DFT results

AgAuMo₁₆ in C2/m / DFT-r2SCAN / density: 10.68 g/cm³ / mean distance to the nearest neighbour: 2.683 Å / lattice constant a: 10.02 Å / lattice constant b: 9.507 Å / lattice constant c: 6.336 Å / β of the conventional cell: 108.6 °